We ran HSE06 ΔSCF on r²SCAN geometries on a Zn atom (neighbours O at 1.91, 1.96, 2.04 and 2.06 Å; nearest metal In at 3.02 Å; 2.45 Å from the defect) at interstitial H (charge +1; as a hydroxyl; nearest metals Zn at 2.4 Å, Zn at 2.5 Å, In at 2.6 Å, In at 2.7 Å and In at 2.9 Å) in amorphous In-Zn oxide (In:Zn = 2:1) (remark: not checked against measurements; a learned potential made the glass; without the cell's charged background, about 0.2 eV higher per unit of positive charge) and found that its Zn 2p binding energy relative to the average for zinc in the defect-free film is 0.47 eV.
We ran harmonic transition-state theory on optB88-vdW//rev-vdW-DF2 on the reaction tmm* + O* → CH2C(CH)CH2* + OH* on Mo(111) (tmm: trimethylenemethane) (remark: the same calculation in rev-vdW-DF2 missed its lab check on barriers) and found that its log10 of the forward rate constant in site⁻¹ s⁻¹ at 200 °C and unit coverages is 0.6, its log10 of the forward rate constant in site⁻¹ s⁻¹ at 300 °C and unit coverages is 2.6, its log10 of the forward rate constant in site⁻¹ s⁻¹ at 400 °C and unit coverages is 4.1 and its log10(k_rev/s⁻¹) at 300 °C, per site at unit coverages is 8.6.